Simulation summary

IrW₃B₃ in Cmcm by r²SCAN => net magnetic moment 0.00 μB per atom
ZnCdSb₄ in P2₁/c by r2SCAN+rVV10 => net magnetic moment 0.00 μB per atom
RuCu₃O₆ in R3̄ by r²SCAN => net magnetic moment 0.10 μB per atom
Hf₃Ba₃Si₂O₁₃ in P6̄2m by r²SCAN => net magnetic moment 0.00 μB per atom
Si₇C in P4̄3m by r²SCAN => net magnetic moment 0.00 μB per atom
Ga₂NaCsSb₈ in Pmn2₁ by r2SCAN+rVV10 => net magnetic moment 0.00 μB per atom
Ni₃K₈H₁₂Br₂ in Pm3̄m by r²SCAN => net magnetic moment 0.00 μB per atom
Tc₂CaGe₂ in I4/mmm by r²SCAN => net magnetic moment 0.00 μB per atom
zircon-type CrNdO₄ by r2SCAN+U (remark: 4f moments left out) => net magnetic moment 0.00 μB per atom
KGaV2O7 in P21 by r2SCAN+U => net magnetic moment 0.00 μB per atom
chalcopyrite CdSiSb₂ by HSE06 => net magnetic moment 0.00 μB per atom
VCr₂BaO₆ in Cmcm by r2SCAN+U => net magnetic moment 0.00 μB per atom
MnFeB6 in Cm by r²SCAN => net magnetic moment 0.00 μB per atom
BaLiN in Pnma by r2SCAN+rVV10 => net magnetic moment 0.00 μB per atom
ScHf7Os8 in Pm-3m by r²SCAN => net magnetic moment 0.00 μB per atom
Au₃Sc in I4/mmm by r²SCAN => net magnetic moment 0.00 μB per atom
rhombohedral PbCsF₃ by r2SCAN+rVV10 => net magnetic moment 0.00 μB per atom
Be₃Zn₂Si₅N₁₀ in Pc by HSE06 => net magnetic moment 0.00 μB per atom
MgNa₃P in P3̄m1 by r²SCAN => net magnetic moment 0.00 μB per atom
In₂P₃Cl₃F₁₂ in R3 by r2SCAN+rVV10 => net magnetic moment 0.00 μB per atom
ScLu₂LaBa₃O₉ in R3 by r²SCAN => net magnetic moment 0.00 μB per atom
Ni₃Hg₂O₈ in C2/m by r2SCAN+U+rVV10 => net magnetic moment 0.00 μB per atom
GaAlN2 in Pmc21 by r2SCAN+rVV10 => net magnetic moment 0.00 μB per atom
Ag3BO3 in R32 by r2SCAN+rVV10 => net magnetic moment 0.00 μB per atom
Ir₂Bi₂O₇ in Imma by r²SCAN => net magnetic moment 0.00 μB per atom
Y4RuS3 in Pm-3m by r²SCAN => net magnetic moment 0.00 μB per atom
GaRaSi₅ in Pnma by r²SCAN => net magnetic moment 0.00 μB per atom
Mo4BS8Br3 in P-6 by r2SCAN+D3 => net magnetic moment 0.00 μB per atom
PbKO₃ in Pm3̄m by r2SCAN+rVV10 => net magnetic moment 0.20 μB per atom
LaC₂ in Immm by r²SCAN => net magnetic moment 0.00 μB per atom
RuTi₂O₆ in P4₂/mnm by r2SCAN+U => net magnetic moment 0.00 μB per atom
V₄CaO₁₁ in Cmcm by r²SCAN => net magnetic moment 0.00 μB per atom